| Formula | Symmetry | System | Functional | Remark | Result |
|---|---|---|---|---|---|
| CdPb4S5 | I4/m, no. 87 | (001) slab, film thickness 8.8 Å | HISS | - | theoretical energy band gap 2.04 eV |
| AlZnZr2 | Amm2, no. 38 | (010) slab, film thickness 10.1 Å | BEEF-vdW | - | work function 3.51 eV |
| GaPd2Ba | R-3m, no. 166 | (11-20) slab, film thickness 13.1 Å | HSE06 | - | theoretical energy band gap 0.00 eV |
| MnPt7Ge2Bi2 | I4/mmm, no. 139 | neutral interstitial N (N_i), supercell size: 24 atoms | HSE06 | - | total spin magnetic moment of the cell 8.644 μB; highest spin moment of any atom 4.393 μB |
| MgCu2Se2 | R-3m | (11-20) surface, 3.9 Å film | PBEsol | - | conduction band minimum below the vacuum level 3.53 eV |
| Zr2Sn3S5Se5 | P3m1 | Br substituting for S (site 3 of 5), 1 in 15 | PBE0-1/3 | doubtful | theoretical largest E_g near the Fermi energy 0.979 eV; total spin magnetic moment of the cell 0.500 μB; highest spin moment of any atom 0.103 μB |
| CsK2CoO2 | I4/mmm | neutral Cs vacancy, 30-atom cell, from the pure elements | r2SCAN+rVV10 | - | defect formation enthalpy ΔH_f 0.71 eV |
| In2Ti | Cmmm, no. 65 | - | r2SCAN+SOC | - | volume per atom 20.2 Å3/atom |